HSE06-D3(BJ)//r2SCAN+rVV10 predicts that the etch step (*CH2)SiF(CH3)2 + H2O(g) → *CH3 + SiF(CH3)2(OH)(g) (H2O breaking the last Si-C back bond) on α-cristobalite SiO2(101) slab terminated by 4.9 single Si–OH groups per nm² of surface (1.63 nm² supercell) has an E_LUMO of the reacted slab (E_vac = 0, any gas product removed) of -1.32 eV.